Simulation summary

The (001) surface of WCo8 in I4/mmm (7.0 Å film) was studied in HSE06, where its computed band gap equals 0.0 eV. Within HSE06, FrNa₂P(100) in Pmmn, no. 59 (9.9 Å thick) is found to have a computed band gap of 0.6 eV. Within PBEsol, a (010)-oriented film of Ag₂PdF₄ (thickness ≈ 9 Å, indices referred to the ordered cell, Cl substituted for the outermost F) is found to have a computed band gap of 1.1 eV. BaTiV₂O₈ in P-3m1, no. 164 was studied in HSE06, where its computed band gap equals 3.8 eV. Within LDA, Hf₃Zr₂S₄Se₆ in Cm, no. 8 is found to have a computed band gap of 0.4 eV. A (001)-oriented film of WAl (approx. thickness: 12 Å, orientation: {100} (parent cubic basis)) was studied in HSE06, where its computed band gap equals 0.0 eV. Within LDA, Sc₆ZnTe₂(10-10) in P-62m, no. 189 (6.7 Å thick) is found to have a computed band gap of 0.0 eV. SrIr₂CuGa₄(11-20) in R-3m, no. 166 (8.5 Å thick) was studied in HSE06, where its computed band gap equals 0.0 eV.